In substituting for Mg in Rb3MgH5 in I4/mcm (1 in 4) was studied in r²SCAN+D3(BJ), where its substitutional energy equals 2.48 eV.
Hg at the Bi position (site 2 of 2) in CaBi2HfO6 in R3, No. 146 (substitution level 1/6) was studied in MACE-MPA-0 (machine-learned potential), where its substitutional energy equals 2.65 eV.
Within DFT-r2SCAN, Fe at the Ir position in Ca5Ir3O12 in P-62m, No. 189 (substitution level 1/6) (remark: doubtful: the cells may be in different spin or electronic states, so their differences needn't come from the stated change) is found to have a substitutional energy of -2.47 eV.
C at the Si position (site 1 of 7) in ordered Sn0.25Ge0.3125Si0.4375 in Cm, No. 8 (substitution level 1/14) was studied in PET-MAD-S 1.6 (machine-learned potential), where its substitutional energy equals 2.12 eV.
Hf at the Y position in KYSiS4 in P2_1, No. 4 (substitution level 1/4) was studied in DFT-HSE06, where its substitutional energy equals 2.78 eV.
Within DFT-PBEsol, Si substituting for C (next to 2 Mo, 1 Ti and 3 Zr) in Zr2TiMoC4 in P-1 (1 in 16) is found to have a substitutional energy of 2.04 eV.
Within SCAN+rVV10, Se at the Ag position in Ag2ZnSnS4 (silver zinc tin sulfide) in I-42m, No. 121 (substitution level 1/10) (remark: doubtful: it includes the strain energy of another functional's geometry) is found to have a substitutional energy of 2.20 eV.
Within DFT-r2SCAN, Ga at the Si position in Co3Si in P6_3/mmc, No. 194 (substitution level 1/6) (remark: doubtful: the cells may be in different spin or electronic states, so their differences needn't come from the stated change) is found to have a substitutional energy of -1.05 eV.